Calculated properties

(110)-oriented Ti3Co2Cu surface (P4/mmm), film thickness 6.3 Å
functional: SOGGA
vacuum work function: 4.00 eV

(111)-oriented AuCu3-type Pu3Ga surface, film thickness 10.3 Å
functional: PBEsol
remark: not the ground state
vacuum work function: 3.25 eV